Computed values

When distorted infinite-layer FeCaO2 is calculated with HSE06, the free path beyond which half of the heat is carried at 300 K by the Boltzmann equation in HSE06 is 27.0 nm and the share of the heat-carrying phonons' scattering that is by four-phonon collisions at 300 K by the Boltzmann equation in HSE06 is 5.5 %.

We ran HSE06 on InCrF6 [R-3] and found that its free path beyond which half of the heat is carried at 300 K by the Boltzmann equation in HSE06 is 16.4 nm and its share of the heat-carrying phonons' scattering that is by four-phonon collisions at 300 K by the Boltzmann equation in HSE06 is 16.7 %.

We ran HSE06 on Sr2CuO3 [Immm] and found that its free path beyond which half of the heat is carried at 300 K by the Boltzmann equation in HSE06 is 27.4 nm and its share of the heat-carrying phonons' scattering that is by four-phonon collisions at 300 K by the Boltzmann equation in HSE06 is 5.7 %.

When Sc3AlN2 [P63/mmc] is calculated with HSE06, the free path beyond which half of the heat is carried at 300 K by the Boltzmann equation in HSE06 is 28.7 nm and the share of the heat-carrying phonons' scattering that is by four-phonon collisions at 300 K by the Boltzmann equation in HSE06 is 6.9 %.

We ran HSE06 on orthorhombic CuHo2S [Cmcm] and found that its free path beyond which half of the heat is carried at 300 K by the Boltzmann equation in HSE06 is 25.9 nm and its share of the heat-carrying phonons' scattering that is by four-phonon collisions at 300 K by the Boltzmann equation in HSE06 is 17.2 %.

We ran HSE06 on BaSrFe4O8 [P-31m] and found that its free path beyond which half of the heat is carried at 300 K by the Boltzmann equation in HSE06 is 2.1 nm and its share of the heat-carrying phonons' scattering that is by four-phonon collisions at 300 K by the Boltzmann equation in HSE06 is 27.0 %.

When rhombohedral VCaO2 [R-3m] is calculated with HSE06, the free path beyond which half of the heat is carried at 300 K by the Boltzmann equation in HSE06 is 47.3 nm, the share of the heat-carrying phonons' scattering that is by four-phonon collisions at 300 K by the Boltzmann equation in HSE06 is 5.5 % and the rise in the lattice thermal conductivity in HSE06 at 300 K with one isotope of each element is 2.29 %.

We ran HSE06 on orthorhombic Cr3BO6 [Pnma] and found that its free path beyond which half of the heat is carried at 300 K by the Boltzmann equation in HSE06 is 122.9 nm and its share of the heat-carrying phonons' scattering that is by four-phonon collisions at 300 K by the Boltzmann equation in HSE06 is 1.8 %.

When monoclinic FeO [C2/c] is calculated with HSE06, the free path beyond which half of the heat is carried at 300 K by the Boltzmann equation in HSE06 is 15.7 nm and the share of the heat-carrying phonons' scattering that is by four-phonon collisions at 300 K by the Boltzmann equation in HSE06 is 8.2 %.

We ran HSE06 on tetragonal In3AgSb2Te2 [P-4m2] and found that its free path beyond which half of the heat is carried at 300 K by the Boltzmann equation in HSE06 is 80.1 nm and its share of the heat-carrying phonons' scattering that is by four-phonon collisions at 300 K by the Boltzmann equation in HSE06 is 23.4 %.

When Rb4Ni3F10 [I4/mmm] is calculated with HSE06, the free path beyond which half of the heat is carried at 300 K by the Boltzmann equation in HSE06 is 17.9 nm and the share of the heat-carrying phonons' scattering that is by four-phonon collisions at 300 K by the Boltzmann equation in HSE06 is 10.1 %.

We ran HSE06 on cubic NiO [Fm-3m] and found that its free path beyond which half of the heat is carried at 300 K by the Boltzmann equation in HSE06 is 165.3 nm and its share of the heat-carrying phonons' scattering that is by four-phonon collisions in HSE06 at 300 K is 10 %.

We ran HSE06 on CaMnO3 [Pnma] and found that its free path beyond which half of the heat is carried at 300 K by the Boltzmann equation in HSE06 is 35.3 nm, its share of the heat-carrying phonons' scattering that is by four-phonon collisions at 300 K by the Boltzmann equation in HSE06 is 6.6 % and its share of the lattice thermal conductivity in HSE06 at 300 K that is left in grains of 50 nm is 61.6 %.

We ran HSE06 on zircon-type VGdO4 and found that its free path beyond which half of the heat is carried at 300 K by the Boltzmann equation in HSE06 is 35.9 nm and its share of the heat-carrying phonons' scattering that is by four-phonon collisions at 300 K by the Boltzmann equation in HSE06 is 6.2 %.

We ran HSE06 on orthorhombic GaSc2P [Cmcm] and found that its free path beyond which half of the heat is carried at 300 K by the Boltzmann equation in HSE06 is 24.5 nm and its share of the heat-carrying phonons' scattering that is by four-phonon collisions in HSE06 at 300 K is 9.2 %.

When orthorhombic WGd2O6 [P2_12_12_1] is calculated with HSE06, the free path beyond which half of the heat is carried at 300 K by the Boltzmann equation in HSE06 is 45.4 nm and the share of the heat-carrying phonons' scattering that is by four-phonon collisions at 300 K by the Boltzmann equation in HSE06 is 4.0 %.

We ran HSE06 on triclinic V3InO8 [P1] and found that its free path beyond which half of the heat is carried at 300 K by the Boltzmann equation in HSE06 is 21.7 nm and its share of the heat-carrying phonons' scattering that is by four-phonon collisions at 300 K by the Boltzmann equation in HSE06 is 7.0 %.

We ran HSE06 on CoTi2O2(PO4)2 [P21/c] and found that its free path beyond which half of the heat is carried at 300 K by the Boltzmann equation in HSE06 is 20.8 nm and its share of the heat-carrying phonons' scattering that is by four-phonon collisions at 300 K by the Boltzmann equation in HSE06 is 8.1 %.

When CuNiMnO4 [Imma] is calculated with HSE06, the free path beyond which half of the heat is carried at 300 K by the Boltzmann equation in HSE06 is 26.6 nm, the share of the heat-carrying phonons' scattering that is by four-phonon collisions at 300 K by the Boltzmann equation in HSE06 is 10.6 % and the rise in the lattice thermal conductivity in HSE06 at 300 K with one isotope of each element is 0.46 %.

We ran HSE06 on tetragonal Ga2FeSe4 [P-42m] and found that its free path beyond which half of the heat is carried at 300 K by the Boltzmann equation in HSE06 is 100.0 nm and its share of the heat-carrying phonons' scattering that is by four-phonon collisions at 300 K by the Boltzmann equation in HSE06 is 8.9 %.

When triclinic CuPbF6 [P-1] is calculated with HSE06, the free path beyond which half of the heat is carried at 300 K by the Boltzmann equation in HSE06 is 11.5 nm and the share of the heat-carrying phonons' scattering that is by four-phonon collisions at 300 K by the Boltzmann equation in HSE06 is 18.0 %.

We ran HSE06 on hexagonal Sc3GeN2 [P6_3/mmc] and found that its free path beyond which half of the heat is carried at 300 K by the Boltzmann equation in HSE06 is 41.4 nm and its share of the heat-carrying phonons' scattering that is by four-phonon collisions at 300 K by the Boltzmann equation in HSE06 is 12.1 %.

We ran HSE06 on monoclinic SnGaCa2N [P2_1/m] and found that its free path beyond which half of the heat is carried at 300 K by the Boltzmann equation in HSE06 is 36.7 nm, its share of the heat-carrying phonons' scattering that is by four-phonon collisions at 300 K by the Boltzmann equation in HSE06 is 9.2 % and its share of the lattice thermal conductivity in HSE06 at 300 K that is left in grains of 50 nm is 59.4 %.

We ran HSE06 on tetragonal Pd5MnS [P4/mmm] and found that its free path beyond which half of the heat is carried at 300 K by the Boltzmann equation in HSE06 is 6.6 nm and its share of the heat-carrying phonons' scattering that is by four-phonon collisions at 300 K by the Boltzmann equation in HSE06 is 9.3 %.

When hexagonal InMg2N [P6_3/mmc] is calculated with HSE06, the free path beyond which half of the heat is carried at 300 K by the Boltzmann equation in HSE06 is 11.9 nm and the share of the heat-carrying phonons' scattering that is by four-phonon collisions at 300 K by the Boltzmann equation in HSE06 is 11.1 %.

When alpha-V2Cu3O8 [P-1] is calculated with HSE06, the free path beyond which half of the heat is carried at 300 K by the Boltzmann equation in HSE06 is 29.2 nm and the share of the heat-carrying phonons' scattering that is by four-phonon collisions at 300 K by the Boltzmann equation in HSE06 is 10.2 %.

When Sc3AsTe3 [P21/m] is calculated with HSE06, the free path beyond which half of the heat is carried at 300 K by the Boltzmann equation in HSE06 is 36.4 nm and the share of the heat-carrying phonons' scattering that is by four-phonon collisions at 300 K by the Boltzmann equation in HSE06 is 5.3 %.

We ran HSE06 on AlGdO3 perovskite [Pnma] and found that its free path beyond which half of the heat is carried at 300 K by the Boltzmann equation in HSE06 is 90.0 nm and its share of the heat-carrying phonons' scattering that is by four-phonon collisions at 300 K by the Boltzmann equation in HSE06 is 4.6 %.

We ran HSE06 on CuMnO2 [C2/m] and found that its free path beyond which half of the heat is carried at 300 K by the Boltzmann equation in HSE06 is 93.7 nm and its share of the heat-carrying phonons' scattering that is by four-phonon collisions at 300 K by the Boltzmann equation in HSE06 is 13.1 %.

We ran HSE06 on hexagonal GaHf2N [P6_3/mmc] and found that its free path beyond which half of the heat is carried at 300 K by the Boltzmann equation in HSE06 is 39.4 nm, its share of the heat-carrying phonons' scattering that is by four-phonon collisions at 300 K by the Boltzmann equation in HSE06 is 7.0 % and its rise in the lattice thermal conductivity in HSE06 at 300 K with one isotope of each element is 2.78 %.

We ran HSE06 on orthorhombic VCrMgO4 [Imma] and found that its free path beyond which half of the heat is carried at 300 K by the Boltzmann equation in HSE06 is 120.0 nm, its share of the heat-carrying phonons' scattering that is by four-phonon collisions at 300 K by the Boltzmann equation in HSE06 is 2.2 % and its share of the lattice thermal conductivity in HSE06 at 300 K that is left in grains of 50 nm is 35.1 %.

We ran HSE06 on monoclinic CrHgTeO6 [C2/c] and found that its free path beyond which half of the heat is carried at 300 K by the Boltzmann equation in HSE06 is 21.9 nm and its share of the heat-carrying phonons' scattering that is by four-phonon collisions at 300 K by the Boltzmann equation in HSE06 is 10.0 %.